| Compound | Symmetry | Case | Method | Median free path (heat carriers) [nm] | Median speed (heat carriers) [km/s] | Median lifetime (heat carriers) [ps] |
|---|---|---|---|---|---|---|
| Ni2FePdO6 | R3 | at 300 K | r2SCAN+U | 64 | 3.5 | 17 |
| SrSe2O5 | P-1, #2 | at 600 K | DFT (r2SCAN) | 8.5 | 2.1 | 3.7 |